Computed values

Crystal & System & Theory & Remark & Result \\
\hline
bare rutile TiO2(110) & etch step *Ti + *OH + HCl(g) → *Ti-Cl + H2O(g) (HCl turning OH into H2O; once the site has reacted with 1 HCl), 1.15 nm² cell & rev-vdW-DF2//r2SCAN+rVV10 & not checked against measurements; a better way to the gas may need less; sensitive to the slab's thickness & desorption energy of the product molecule 1.65 eV \\
adsorbate-free Ir (111) facet & C atom (bonded to 2 H, C and S) of intact adsorbed EtSH, surface concentration Γ = 0.98 nm⁻² & r2SCAN on r2SCAN+rVV10 geometries & - & ground-state Bader charge of C -0.10 e; final-state Bader charge of C, including the core-hole charge -1.07 e; ΔN$_{Bader}$ of the adsorbate (core-hole state minus ground state, overestimates charge transfer) 0.56 \\
(100) slab in vacuum with 12 cation layers cleaved from bulk rock-salt ZnO (space group Fm-3m) & zero adsorbate coverage & r2SCAN on r2SCAN+rVV10 geometries & not checked against measurements & specific surface energy (mean of both faces) 0.82 J m⁻²; energy referenced to the bulk hexagonal wurtzite (P63mc) crystal 280.8 meV per cation; energy of the crystal that it was cut from relative to the bulk wurtzite (P63mc) phase 203.3 meV per cation; absolute difference in E$_{vac}$ between the top and bottom surfaces 0.00 eV \\
4H-silicon carbide & C vacancy, cubic-like C lattice site (k), N↑ − N↓ = 1 at charge +1 and 0 at charge 0 (moments in μB), local-minimum but not lowest-energy structure at charge 0 & HISS & a lower electronic state was found; such barriers missed their lab check, and real ones can be far lower & non-radiative electron-capture barrier by Marcus theory, starting from charge state +1 0.21 eV; height of the crossing point above the initial-state minimum in the configuration coordinate diagram, hole capture at q = 0 0.70 eV; ΔE$_{b}$ for h⁺ capture (Marcus), initial charge state 0 0.59 eV \\
a-InGaZnO$_{4}$ (low density, 4.75 g/cc) & O atom (neighbours Ga at 1.86 Å (which has 4 O), Ga at 1.86 Å (3 O), In at 2.11 Å (5 O); 2.97 Å from the defect) at interstitial H (charge -1; as H on metal; nearest metals Ga at 1.5 Å and In at 3.3 Å) & r²SCAN & such values missed their lab check; a learned potential made the glass; usually not the lowest form at this charge & ¹⁷O QCC (C_Q) 4.88 MHz; η (EFG) 0.21 \\
C/θ-CuAl$_{2}$(001) adlayer system with atomic C on the Al termination & A = 1.46 nm² & optB88-vdW//rev-vdW-DF2 & not checked against measurements; the surface itself rearranges; lies above a mixture of thinner and denser layers in rev-vdW-DF2 & integral formation energy per adsorbate at 5.5 nm⁻², CH$_{4}$(g)/H$_{2}$(g) references 1.78 eV \\
orthorhombic Hf$_{0.5}$Zr$_{0.5}$O$_{2}$ MIM structure (W(001) electrodes, O excess of 6.0 atoms/nm²) & O atom (bonded to 2 Hf at 2.06 to 2.18 Å and 1 W at 2.09 Å; 2.0 Å from the defect's centre; 2.1 Å into the orthorhombic Hf0.5Zr0.5O2 from the electrode's outer plane that the polarization points away from) at an O vacancy (3.9 Å into the orthorhombic Hf0.5Zr0.5O2 from the electrode's outer plane that the polarization points away from) in a stack & PBEsol ΔSCF on r2SCAN geometries & atoms' shifts narrowly missed their lab check; one small model of the interface; the stack has a lower, rebuilt form; includes a wider rearrangement of the stack; the oxide's binding energies are probably too high & E$_{B}$(O 1s) relative to E$_{F}$, calibrated to one measured peak 530.24 eV \\
amorphous In-Ga-Zn oxide (In:Ga:Zn = 4:2:3) & O atom (neighbours Ga at 1.85 Å (which has 4 O), Zn at 1.99 Å (4 O), In at 2.20 Å (5 O), In at 2.54 Å (4 O); 3.18 Å from the defect) at an O vacancy (charge +1; the missing O was bonded to 2 In and 2 Zn; nearest metals In at 1.9 Å, Zn at 2.2 Å, In at 2.3 Å, Zn at 2.6 Å and In at 3.4 Å) & HSE06 on r2SCAN geometries & not checked against measurements; a learned potential made the glass; this form is never the stable one in HSE06 & isotropic ¹⁷O hyperfine constant a$_{iso}$ -95.0 MHz; principal ¹⁷O hyperfine coupling constant of smallest magnitude -79.0 MHz; intermediate-magnitude principal value of the ¹⁷O hyperfine tensor -80.0 MHz; principal ¹⁷O hyperfine coupling constant of largest magnitude -125 MHz \\